Computed values

Q: What does r²SCAN give for Na2MgNpSe4 (P2/m)?
A: The average Bader volume of Na is 9.6 Å^3, the average Bader volume of Mg is 6.4 Å^3, the average Bader volume of Np is 20.1 Å^3 and the average Bader volume of Se is 37.8 Å^3.